## MnCoGe (P63/mmc), Ir substituting for Ge, 1 in 12
PBEsol results
lattice parameter a: 4.025 Å
lattice parameter c: 4.999 Å
⟨d⟩ from the doped site to its 11 NNs: 2.514 Å
ΔV/V (per-atom volumes): -0.243 %

## YbPt2B (P6222), (11-20) surface, 6.2 Å film
r2SCAN results
calculated band gap: 0.0 eV

## KV2Br5Cl (Cm)
LDA results
net spin moment: 0.6 μB per atom

## Ag$_6$SnBi (P4/mmm, #123)
PBEsol results
density of electronic states g(E) within roughly 0.4 eV on either side of the Fermi level: 0.276 states/eV per atom

## La$_2$Pd$_4$AuSb$_3$ (C222, #21), $\mathrm{Pt_{Pd}}$ (site 2 of 3), 1 out of 12
TM results
density of electronic states g(E) within roughly 0.4 eV on either side of the Fermi level: 0.450 states/eV per atom

## Rh7Co (Fm-3m), Ni substituting for Co, 1 in 4
vdW-DF results
remark: not the ground state
density of electronic states g(E) within roughly 0.4 eV on either side of the Fermi level: 1.425 states/eV per atom
spin polarisation in the vicinity of the Fermi level: -0.02 %
net spin magnetisation per cell: 11.52 μ_B
largest local magnetic moment (spin contribution): 1.875 μ_B

## Ag15In4Bi (P4/mmm), neutral Ag vacancy (site 2 of 6), 40-atom cell
r2SCAN results
density of electronic states g(E) within roughly 0.4 eV on either side of the Fermi level: 0.315 states/eV per atom

## PtAl$_3$ (Pnma, #62)
HSE06 results
density of electronic states g(E) within roughly 0.4 eV on either side of the Fermi level: 0.199 states/eV per atom

## (010) MgTe surface (Pmmn, #59), thickness t = 21.0 Å
SCAN+rVV10 results
E$_{vac}$ − E$_{CBM}$: 3.1 eV

## paramontroseite VO2 (Pnma), Hf substituting for V, 1 in 8
optPBE-vdW results
spin polarisation in the vicinity of the Fermi level: 91.34 %
net spin magnetisation per cell: 7 μ_B

## MoRh$_4$ (I4/m, #87)
SevenNet-l3i5 (machine-learned potential) results
V/N: 15 Å³/atom

## Nb3WVC5 (R3m), neutral C vacancy (site 5 of 5), 40-atom cell
r2SCAN-L results
density of electronic states g(E) within roughly 0.4 eV on either side of the Fermi level: 0.458 states/eV per atom

## BaBi$_2$O$_4$ (C2/m, #12)
r2SCAN+D3(BJ) results
V/N: 19 Å³/atom

## L12 TiPt$_3$ (Pm$\bar{3}$m, #221), $\mathrm{Sc_{Pt}}$, Sc doping level: 16.7%
HSE12s results
density of electronic states g(E) within roughly 0.4 eV on either side of the Fermi level: 0.639 states/eV per atom

## (010) TiRu$_3$P$_2$ surface (Pmc2$_1$, #26), thickness t = 6.8 Å
LDA results
remark: doubtful: the average over energy may be far from the value at the Fermi level itself, and can even change the other way
density of electronic states g(E) within roughly 0.2 eV on either side of the Fermi level: 0.712 states/eV per atom

## HfPdTe$_4$ (P$\bar{3}$m1, #164), $\mathrm{P_{Te}}$ (next to 3 Pd), 1 out of 16
PBEsol+DMFT results
max. long-lived d moment (PM state): 0.029 μ_B
largest instantaneous d-shell moment m$_{inst}$: 0.843 μ_B